DFT results

* monoclinic Ca2 In1 Pt2(100) slab (space group C2/c), film thickness 4.8 Å: BEEF-vdW density of states N(E) averaged over approximately EF ± 0.2 eV 0.555 states/eV per atom
* trigonal Nb2 Se3 (space group P3m1), freestanding sheet, 3 monolayers: r2SCAN+D3(BJ) density of states N(E) averaged over approximately EF ± 0.2 eV 0.458 states/eV per atom
* orthorhombic Mg5 Sb1 (space group Cmmm): PBEsol+D3(BJ) density of states N(E) averaged over approximately EF ± 0.2 eV 0.409 states/eV per atom
* monoclinic Co8 Pt3(100) slab (space group C2/m), film thickness 7.8 Å: r2SCAN meta-GGA density of states N(E) averaged over approximately EF ± 0.2 eV 0.754 states/eV per atom, spin polarization near the Fermi level -66.63 %, maximum local spin moment 2.190 μ_B
* tetragonal Nb1 Pd7(100) slab (space group I4/mmm), film thickness 5.9 Å: HSE06 hybrid DFT density of states N(E) averaged over approximately EF ± 0.2 eV 0.474 states/eV per atom
* Hf1 Nb1 Zr3, slab cut parallel to the (010) plane, ca. 14 Å thick, in the ordered crystal's own setting: r2SCAN meta-GGA density of states N(E) averaged over approximately EF ± 0.2 eV 1.253 states/eV per atom
* trigonal Hf2 S1(11-20) slab (space group P-3m1), film thickness 5.1 Å: r2SCAN+SOC density of states N(E) averaged over approximately EF ± 0.2 eV 0.919 states/eV per atom
* tetragonal Ag4 Ca1 P2(001) slab (space group P42/mnm), film thickness 10.2 Å: r2SCAN meta-GGA density of states N(E) averaged over approximately EF ± 0.2 eV 0.182 states/eV per atom
* Mn3Fe3Ni4 (space group P4/mmm), (110) surface, 3.5 Å film: HSE06 hybrid DFT density of states N(E) averaged over approximately EF ± 0.2 eV 0.247 states/eV per atom, spin polarization near the Fermi level 14.89 %, maximum local spin moment 4.167 μ_B
* rhombohedral Au2 Ni3 Sn2 (space group R-3m): HSE12s density of states N(E) averaged over approximately EF ± 0.2 eV 0.331 states/eV per atom
* orthorhombic Pd3 Te2(010) slab (space group Ibam), film thickness 16.4 Å: DFT (PBEsol) density of states N(E) averaged over approximately EF ± 0.2 eV 0.623 states/eV per atom
* orthorhombic N5 Ti3 Zr2 (space group Immm): DFT-LDA density of states N(E) averaged over approximately EF ± 0.2 eV 0.424 states/eV per atom
* orthorhombic Mg3 Mo1 N3(001) slab (space group Cmcm), film thickness 6.7 Å: HSE06 hybrid DFT density of states N(E) averaged over approximately EF ± 0.2 eV 0.152 states/eV per atom
* Al1 Mo1, slab cut parallel to the (100) plane, thickness ≈ 8 Å: vdW-DF-cx density of states N(E) averaged over approximately EF ± 0.2 eV 0.880 states/eV per atom
* tetragonal Ag4 Cu1(110) slab (space group I4/m), film thickness 13.4 Å: DFT (PBEsol) density of states N(E) averaged over approximately EF ± 0.2 eV 0.285 states/eV per atom
* trigonal La3 N2 S1(11-20) slab (space group P-3m1), film thickness 7.6 Å: vdW-DF3-opt1 density of states N(E) averaged over approximately EF ± 0.2 eV 0.510 states/eV per atom
* tetragonal Cu2 Pd1 Sc2 (space group P4/mbm): HSE06 hybrid DFT density of states N(E) averaged over approximately EF ± 0.2 eV 0.611 states/eV per atom
* tetragonal C1 Ge3 Si2 (space group I-4m2): OFR2 density of states N(E) averaged over approximately EF ± 0.2 eV 0.038 states/eV per atom
* tetragonal Al3 Co1 Cu1 Ni1 (space group P4mm): HSE06 hybrid DFT density of states N(E) averaged over approximately EF ± 0.2 eV 0.259 states/eV per atom, spin polarization near the Fermi level -17.07 %, maximum local spin moment 1.130 μ_B
* CrAl12 (space group Im-3), (001) surface, 7.5 Å film: DFT-LDA density of states N(E) averaged over approximately EF ± 0.2 eV 0.468 states/eV per atom, maximum local spin moment 0.917 μ_B
* trigonal As1 P1 Sb2 Zr4(11-20) slab (space group P-3m1), film thickness 5.7 Å: DFT (PBEsol) density of states N(E) averaged over approximately EF ± 0.2 eV 0.403 states/eV per atom
* tetragonal Ba1 Ca1(001) slab (space group P4/nmm), film thickness 9.0 Å: r2SCAN meta-GGA density of states N(E) averaged over approximately EF ± 0.2 eV 1.481 states/eV per atom
* YbAu3 (space group Pmmn), (001) surface, 5.2 Å film: MS-PBEl (remark: doubtful: the cells may differ in a second way, such as a distortion that only some of them made, so their differences needn't come from the stated change) density of states N(E) averaged over approximately EF ± 0.2 eV 0.217 states/eV per atom
* tetragonal Al3 Sc5(110) slab (space group P4/mmm), film thickness 6.6 Å: DFT (PBEsol) density of states N(E) averaged over approximately EF ± 0.2 eV 1.294 states/eV per atom